First-principles data

Crystal & Symmetry & System & Method & Remark & Result & expt. \\
\hline
InBN2 & R3 & at 10 GPa & PBE+D3(BJ) & - & mean density of states in a window of roughly ±0.4 eV centred on E$_F$ 0.048 states/eV per atom & - \\
ordered ZrS$_{0.5}$Te$_{1.5}$ & No. 164 & on the lattice of Mo2STe3 & LDA & doubtful & mean density of states in a window of roughly ±0.4 eV centred on E$_F$ 0.881 states/eV per atom & - \\
Ni$_6$AuCu$_2$Sn$_3$ & No. 164 & - & PW91 & - & mean density of states in a window of roughly ±0.4 eV centred on E$_F$ 0.542 states/eV per atom & - \\
CaPdCoSb2 & P-4m2 & - & GGA-PBE & - & mean density of states in a window of roughly ±0.4 eV centred on E$_F$ 0.736 states/eV per atom; max. atomic spin moment m$_s$ 1.132 Bohr magnetons & - \\
Ni$_4$Cu$_3$In$_7$ & No. 156 & at 10 GPa & GGA-PBE & doubtful & mean density of states in a window of roughly ±0.4 eV centred on E$_F$ 0.736 states/eV per atom & - \\
NaMnVF$_6$ & No. 102 & -0.5% biaxial strain in the (001) plane & LDA & - & mean density of states in a window of roughly ±0.4 eV centred on E$_F$ 0.457 states/eV per atom; spin polarization near the Fermi level 100 %; max. atomic spin moment m$_s$ 4.089 Bohr magnetons & - \\
HfNb$_3$N$_4$ & No. 15 & - & r²SCAN & - & mean density of states in a window of roughly ±0.4 eV centred on E$_F$ 0.293 states/eV per atom; ΔE vs. Imm2 order -7.269 meV atom⁻¹ & - \\
trigonal Mo₃ReS₄Se₄ & P3m1 & (0001) in-plane biaxial strain of +2% & r2SCAN+rVV10 & doubtful & mean density of states in a window of roughly ±0.4 eV centred on E$_F$ 0.290 states/eV per atom & - \\
ordered Zr$_{0.125}$Ti$_{0.875}$N & No. 12 & +0.5% biaxial strain in the (001) plane & vdW-DF-C09 & - & mean density of states in a window of roughly ±0.4 eV centred on E$_F$ 0.395 states/eV per atom & - \\
ordered Zr$_{0.25}$Ti$_{0.75}$GeSi & No. 5 & +0.5% uniaxial strain along [001] & GGA-PBEsol & - & mean density of states in a window of roughly ±0.4 eV centred on E$_F$ 0.363 states/eV per atom; strain energy 0.393 meV atom⁻¹; uniaxial stress σ (positive in tension) 1.651 GPa & - \\
Mn$_3$SnN & No. 166 & +1.5% biaxial strain in the (0001) plane, other dimensions held & LAK & - & mean density of states in a window of roughly ±0.4 eV centred on E$_F$ 0.379 states/eV per atom; max. atomic spin moment m$_s$ 3.510 Bohr magnetons & unstrained Mn3SnN (T1 tetragonal (c/a > 1)): ordered moment = 3.5 μB (for Mn, Mn(III) site, approximate, preliminary data, neutron diffraction) \\
Nb$_3$Te$_4$ & No. 176 & - & WC & - & mean density of states in a window of roughly ±0.4 eV centred on E$_F$ 0.450 states/eV per atom & - \\
TaVNbCN$_2$ & No. 38 & +1.5% biaxial strain in the (010) plane & SCAN & - & mean density of states in a window of roughly ±0.4 eV centred on E$_F$ 0.281 states/eV per atom & - \\
Ba$_3$Mg$_2$Hf$_3$Sb$_{10}$ & No. 38 & - & AM05 & - & mean density of states in a window of roughly ±0.4 eV centred on E$_F$ 0.557 states/eV per atom & - \\
ordered Zr$_{0.5}$Ti$_{0.5}$N & No. 5 & - & GGA-PBE & - & mean density of states in a window of roughly ±0.4 eV centred on E$_F$ 0.399 states/eV per atom & - \\
pentaniobium trisilicide (Nb$_5$Si$_3$) & No. 193 & - & WC & doubtful: the average over energy may be far from the value at the Fermi level itself, and can even change the other way & mean density of states in a window of roughly ±0.4 eV centred on E$_F$ 0.706 states/eV per atom & - \\